DFT results

DFT-LDA gives a titanium substitutional on hafnium (Ti_Hf) in HfGeO4 (hafnium germanate) (P4/nbm, tetragonal) (on 1 of 8 sublattice sites) (remark: doubtful: it includes the strain energy of another functional's geometry) a substitutional energy of 2.3 eV.
r2SCAN+rVV10 predicts that a molybdenum substitutional on tin (Mo_Sn) in rock-salt tin selenide (Fm-3m, cubic) (on 1 of 16 sublattice sites) (remark: doubtful) has a substitutional energy of 1.8 eV.
DFT (PBEsol) gives a germanium substitutional on silicon (Ge_Si) in B1 Cr5 Si3 (P63/mcm, hexagonal) (on 1 of 12 sublattice sites) a substitutional energy of 0.9 eV.
PBEsol+D3(BJ) predicts that a lead substitutional on indium (Pb_In) in Ge1 In1 Te1 (R-3m, rhombohedral) (on 1 of 8 sublattice sites) (remark: doubtful: it includes the strain energy of another functional's geometry) has a substitutional energy of 1.0 eV.
r2SCAN+D3(BJ) gives a nitrogen substitutional on selenium (N_Se) in 1T-vanadium diselenide (on 1 of 18 sublattice sites) (remark: doubtful: it includes the strain energy of another functional's geometry) a substitutional energy of 0.5 eV.
DFT (PBEsol) gives a silver substitutional on magnesium (Ag_Mg) in Hg1 Mg1 P4 Si2 (I-4, tetragonal) (on 1 of 8 sublattice sites) a substitutional energy of 1.9 eV.
HSE06 hybrid DFT predicts that a gallium substitutional on cobalt (Ga_Co) in Al1 Co2 Si2 (P-3m1, trigonal) (on 1 of 12 sublattice sites) (remark: doubtful: it includes the strain energy of another functional's geometry) has a substitutional energy of 1.7 eV.
MACE-MPA-0 (machine-learned potential) gives an antimony substitutional on magnesium (Sb_Mg) (12-fold site) in MgB7 (magnesium heptaboride) (C2/m, monoclinic) (on 1 of 8 sublattice sites) a substitutional energy of 5.0 eV.